Formula; Space group; Case; Method; Remark; Result; observed
CoPd2Se4; C2/m; -; DFT-PBEsol; -; "density of states within about 0.4 eV of the Fermi level 0.636 states/eV per atom; shear modulus (Hill average) 31.33 GPa; Young's modulus (Hill average) 86.07 GPa; highest zone-centre vibration of the computed cell 218.5 cm⁻¹; energy of mixing from Pd3Se4 and Co3Se4 in the C2/m structure 20.99 meV/atom; Poisson's ratio (Hill average) 0.374"; -
Au4BiPd5; P4/mmm, #123; -; SevenNet-l3i5 (machine-learned potential); without LO-TO splitting; highest zone-center phonon frequency 150 cm⁻¹; -
HgTe3Zn2; I-4m2, #119; (100) surface plane, 4.4 Å thin film; DFT-HSE06; -; ionization potential 5.61 eV; -
InPd2; Pnma, #62; (001) surface plane, 12.4 Å thin film; DFT-r2SCAN; -; work function 4.33 eV; -
rhombohedral BaTiO3; R3m; Pb substituting for Ti, 1 in 7; DFT-HSE06; -; "computed widest gap near the Fermi level 3.780 eV; computed gap between filled and empty levels 3.780 eV"; BaTiO3 (perovskite): band gap 3.2 eV (approximate, undoped)
BiLiSr; Pnma, #62; substitutional Ca impurity at the Sr site, 1 in every 8 substituted; DD-r²SCANH; -; "computed widest gap near the Fermi level 1.349 eV; computed gap between filled and empty levels 1.349 eV"; -
W2Ru5Ir; I4/mmm; neutral Ru vacancy (next to 8 Ru and 4 W), 32-atom cell, from the pure elements; r²SCAN+SOC; doubtful: it includes the strain energy of another functional's geometry; formation energy 2.90 eV; -
C2Hf3N; P-3m1, #164; (10-10) surface plane, 5.6 Å thin film; vdW-DF3-opt2; -; density of states within about 0.2 eV of the Fermi level 0.584 states/eV per atom; -
In3La2MgZn4; C222, #21; substitutional Ge impurity at the In site (4-fold site), 1 in every 9 substituted; DFT-PBEsol; -; density of states within about 0.4 eV of the Fermi level 0.374 states/eV per atom; -
AlCoIrTi; P4mm, #99; (110) surface plane, 6.4 Å thin film; HSE03; doubtful: it includes the strain energy of another functional's geometry; surface energy 1.90 J/m²; -
NbAu4; -; (0001) film, about 12 Å thick ({111} on the underlying cubic axes); DFT-HSE06; -; computed band gap 0.00 eV; -
ordered Sr0.8Ca0.2Te; I4/mmm, #139; neutral Te self-interstitial, supercell size: 30 atoms; DFT-HSE06; -; "computed widest gap near the Fermi level 1.946 eV; computed gap between filled and empty levels 1.946 eV"; -